r2SCAN meta-GGA predicts that weberite-type TaDy3O7 (space group C222_1, orthorhombic) has a mean vibrational wavenumber of the Dy sublattice of 135 cm⁻¹, a mean vibrational wavenumber of the Ta sublattice of 182 cm⁻¹ and a mean vibrational wavenumber of the O sublattice of 429 cm⁻¹.